crystal & space group & system & theory & remark & ΔE$_f$ [eV] \\
\hline
Ni2AgAl3 & P4/mmm & neutral Ni-on-Ag antisite, 24-atom cell, from the pure elements & DFT-LDA & doubtful: it includes the strain energy of another functional's geometry & -0.30 \\
YCd2BiO6 & R3 & neutral Cd vacancy (site 2 of 2), 30-atom cell, from the pure elements & r2SCAN meta-GGA & - & 6.05 \\
intermetallic Zr$_2$Sn & I4/mcm & neutral B$_\text{i}$, 24-atom simulation cell, Zr-rich chemical potentials & DFT (PBEsol) & - & 0.90 \\
intermetallic La$_6$Rh$_2$CoPt & R3 & neutral Co$_\text{Rh}$ (next to 6 La and 1 Pt), relative to the pure elements, supercell of 30 atoms & r2SCAN meta-GGA & - & 1.94 \\